DFT results

When polar orthorhombic (Pca21) ZrO2 with Ti on 6.25% of the cation sites ((111) film at +2% biaxial strain, one quasi-random Zr30Ti2O64 cell, uniform polarization reversal with oxygen crossing the cation planes, through Pbcm) is calculated with r2SCAN+rVV10 (remark: this method missed its lab check; real films switch at far lower fields), the intrinsic coercive field for forward switching, from the steepest slope of the energy path is 12.9 MV/cm and the intrinsic coercive field from max. dE/dP along the path, backward switching is 13.8 MV/cm.
When HF2⁻-mediated Si–Sn bond scission in the SiGeSn model cluster Si(OH)3-SnH3 in water (3 further explicit waters, etchant at 1 mol/L, associative path) is calculated with ωB97M-V/SMD//B3LYP-D4 (remark: this method missed its lab check), the ΔE_el(separated reactants → product complex) is -155.6 kJ/mol.
We ran r2SCAN on a Ga atom (neighbours O at 1.93, 1.97, 1.98 and 2.00 Å; H at 1.62 Å; nearest metal Ga at 2.99 Å; 1.62 Å from the defect) at an O vacancy holding one H (charge -1; as H on metal; the missing O was bonded to 3 Ga; nearest metals Ga at 1.6 Å, In at 1.8 Å, Ga at 2.1 Å, Ga at 3.1 Å and Ga at 3.4 Å) in a-In-Ga-O (cation ratio In:Ga = 1:5) (remark: such values missed their lab check; a learned potential made the glass; metals trap two of the electrons, and in HSE06 such forms are almost never as stable as charge +1) and found that its ⁷¹Ga NMR quadrupolar coupling parameter C_Q is -8.5 MHz and its EFG tensor asymmetry is 0.37.
We ran r2SCAN on a Ga atom (neighbours O at 1.83, 1.83, 1.85 and 1.89 Å; nearest metal Ga at 3.06 Å; 2.13 Å from the defect) at an O vacancy (charge +2; the missing O was bonded to 3 In and 1 Ga; nearest metals In at 2.1 Å, Ga at 2.1 Å, In at 2.4 Å, In at 2.7 Å and Ga at 3.1 Å) in a-In-Ga-O (cation ratio In:Ga = 2:1) (remark: not checked against measurements; a learned potential made the glass; without the cell's charged background, about 0.2 eV higher per unit of positive charge; with the core hole its sign may differ) and found that its Ga 1s BE shift (initial state only) vs. mean Ga BE of the defect-free film is 0.51 eV and its initial-state chemical shift of the Ga 1s XPS binding energy from the same atom's defect-free value is 0.59 eV.
When the transition state of the gas-phase abstraction MoOCl4 + CH3 → MoOCl3 + CH3Cl (doublet path) is calculated with ωB97X-D3(BJ), the imaginary frequency ν‡ (absolute value) is 80 1/cm, the net charge of the first reactant fragment from Hirshfeld population analysis is -0.04 e and the summed atomic spin populations Σρ_spin of the reactant 1 fragment is 0.12.
When an extra Cu atom in amorphous Si2N2O (charge 0, mean over cells) is calculated with DD-PBE0 on r2SCAN geometries (remark: not checked against measurements; a learned potential made the glass; charge or spin leaves the guest in some cells; the guest binds to a flaw of the glass in some cells), the E_m for migration 10 Å away from the lowest-energy site is 1.84 eV.
When gaseous CO (name: carbon monoxide) is calculated with binary-encounter-Bethe (BEB) theory on Hartree-Fock orbitals with an ωB97M-V threshold (remark: not checked against measurements), the k_ion (Maxwellian electrons, k_BT = 2 eV) is 8.4e-18 m³/s, the k_ion (Maxwellian electrons, k_BT = 3 eV) is 1.4e-16 m³/s, the k_ion (Maxwellian electrons, k_BT = 5 eV) is 1.5e-15 m³/s and the k_ion (Maxwellian electrons, k_BT = 10 eV) is 1.2e-14 m³/s.
We ran RPBE//rev-vdW-DF2 on the reaction Ta(CH3O)* + H* → Ta* + CH3OH* on N-terminated ε-TaN(10-11) (remark: this method puts whole depositions too far uphill) and found that its ΔE of reaction with adsorbates at infinite separation is 2.51 eV.
We ran r2SCAN+rVV10 on anatase TiO2 with 2 Bi for Ti and 1 O vacancy in 8 formula units (lowest arrangement found, stress-free, space group P-1) (remark: not checked against measurements; the anatase cell is probably only metastable) and found that its VBM O fraction is 0.87, its VBM Bi fraction is 0.09, its proportion of the conduction band edge derived from titanium states is 0.94 and its proportion of the conduction band edge derived from oxygen states is 0.06.
We ran HSE06 on r2SCAN+rVV10 geometries on the α-PbO2-type polymorph of TiO2 with 1 Gd-for-Ti and 1 F-for-O substitutions in 8 f.u. (lowest arrangement found, stress-free, space group P1) (remark: not checked against measurements; the α-PbO2-type cell is partly reconstructed; the α-PbO2-type cell's phonons weren't tested; 4f levels left out) and found that its calculated energy band gap is 4.27 eV.
We ran r2SCAN on HSE06 geometries on the H_i–H_i complex in alpha-quartz silica (charge -1, spin 1/2, about C2 symmetry, nucleus: O with 2 Si at 1.58 to 1.73 Å, 2.23 Å from the atom with the most spin, mean of 2 alike) (remark: this charge is never the stable one; in a test radical the isotropic part was over 25% off the all-electron value) and found that its a_iso(¹⁷O) is 0.82 MHz and its ¹⁷O anisotropic hfi parameter (A∥ − a)/2 is -5.57 MHz.
We ran rev-vdW-DF2 on the reaction Ti(N(CH3)2)2(NH2)Cl2* → Ti(N(CH3)2)2(NH2)Cl* + Cl* on N/Ti-terminated TiN(100) and found that its Ti-Cl separation at the saddle point for the dissociating bond is 3.68 Å, its magnitude of the imaginary frequency at the transition state in the rigid-slab approximation is 45 1/cm, its net Bader charge of the adsorbate at the transition state is -1.07 e and its ZPE(TS) − ZPE(reactant state) is -0.01 eV.
We ran scalar-relativistic LDA on a single gas-phase pair of neutral Sr and Re atoms (lowest electronic state found, relative to the separate atoms) (remark: not checked against measurements; lacks spin-orbit coupling, which matters here) and found that its V(r = 1.8 Å) is 3.853 eV, its V(r = 2 Å) is 0.322 eV, its V(r = 2.2 Å) is -0.871 eV, its V(r = 2.4 Å) is -1.223 eV and its V(r = 2.6 Å) is -1.158 eV.
We ran LDA on wurtzite GaN alloyed with Sb at 4.17% of the cation sites (stress-free, one quasi-random Ga46Sb2N48 cell) (remark: not checked against measurements; functionals disagree widely) and found that its kt2 (electromechanical coupling) is 0.1 %.
We ran LAK on r2SCAN geometries on a Zn atom (bonded to 4 O; 3.25 Å from the defect) at interstitial H (charge -1; as H on metal; nearest metals Zn at 1.7 Å, Zn at 1.7 Å, Zn at 2.8 Å, Ga at 2.8 Å and Zn at 3.1 Å) in a-Ga-Zn-O (cation ratio Ga:Zn = 1:2) (remark: such values missed their lab check; a learned potential made the glass; usually not the lowest form at this charge) and found that its ⁶⁷Zn NQCC (C_Q) is 26.3 MHz.
When a 6-atom Au cluster on Mo(110) (lowest form found, unreacted with the surface) is calculated with PBEsol (remark: the same calculation in r2SCAN+rVV10 missed its lab check; a larger cell may hold a lower, longer shape), the E_frag (4 + 2 atoms, fragments adsorbed) is 0.32 eV.
When gaseous SeMe(CF3) (name: methyl(trifluoromethyl)selenium) is calculated with CCSD(T)//ωB97X-D3(BJ), the vertical ionization potential is 9.52 eV.
When zinc blende AlN with Mg on 25% of the cation sites and Hf on 25% of the cation sites (stress-free, one quasi-random Al24Mg12Hf12N48 cell) is calculated with r2SCAN+rVV10 (remark: not checked against measurements), the ΔE vs. wurtzite (B4) is 93.5 meV per formula unit.
When the Al_Si–V_Si complex in silicon (Si) (net spin 0 μB at charge +1 and 1 μB at charge 0) is calculated with HISS (remark: such values missed their lab check), the Franck–Condon relaxation energy in charge state +1 after a vertical transition from charge state 0 is 0.08 eV, the Huang–Rhys factor S for relaxation in charge state +1 from the geometry of charge state 0 is 3.8, the energy of the effective phonon mode at charge +1, 1D configuration coordinate for the +1/0 transition is 21 meV, the Franck–Condon relaxation energy in charge state 0 after a vertical transition from charge state +1 is 0.08 eV, the Huang–Rhys factor S for relaxation in charge state 0 from the geometry of charge state +1 is 3.9 and the energy of the effective phonon mode at charge 0, 1D configuration coordinate for the +1/0 transition is 22 meV.
When an O atom (bonded to 2 In, 1 Ga and 1 Zn at 1.87 to 2.50 Å) in amorphous In-Ga-Zn oxide (In:Ga:Zn = 1:3:6) (defect-free, quenched sample 4) is calculated with HSE06 on r2SCAN geometries (remark: such values missed their lab check; a learned potential made the glass), the nuclear quadrupole coupling constant C_Q of ¹⁷O is -3.64 MHz.
We ran r2SCAN-D4//ωB97X-D3(BJ) on the gas-phase bond fission of MoO2F yielding MoOF + O (remark: not checked against measurements) and found that its BDE at 0 K is 6.49 eV.
When a wurtzite-phase AlN (0001) layer between two grounded Ru (0001) contacts (8 cation planes thick, hcp Ru strained to fit the film, abrupt single-domain model) is calculated with r2SCAN+rVV10 (remark: this method missed its lab check; sensitive to the k-mesh; includes any change in the interface's bonding), the ΔΦ_B for electrons (P away from electrode − P toward electrode) is -0.15 eV, the change in electron Schottky barrier height on polarization reversal, scaled to a thick film (P away from minus toward the electrode) is -0.15 eV and the effective screening length of the metal–ferroelectric interface is -0.005 Å.
When a slab model of the tetragonal ZrO2 (110) surface (P42/nmc, free-standing, 6 cation layers) (indexed on a 3.6 × 3.6 × 5.2 Å cell, at -1.5% biaxial strain, bare) is calculated with HSE06 on r2SCAN+rVV10 geometries (remark: not checked against measurements; it may have no barrier to the lower form; only metastable; the k-mesh can miss a band edge), the VBM depth below the mean vacuum level of the two faces is 8.36 eV, the E_vac − E_CBM averaged over both faces is 3.49 eV and the calculated energy band gap (counting any surface states) is 4.88 eV.
When the gas-phase reaction Al(C2H5)2(CH3O) → Al(C2H5)(CH3O) + C2H5 is calculated with a collision-limit estimate on ωB97M-V//PBE0-D3(BJ) with Lindemann falloff (remark: not checked against measurements), the log₁₀ k_ub (s⁻¹), upper bound at T = 300 °C and p(N2) = 100 Pa is -9.8.